amorphous HfO₂ with 6.7 OH/nm², reaction Ge2H6 → GeH3* + GeH3*, 1.19 nm² of surface per supercell; rev-vdW-DF2//r2SCAN+rVV10 (remark: not checked against measurements; one patch of a glass that a learned potential made); reaction energy (from the separated reactants to the adsorbed products, with the surface annealed) 0.12 eV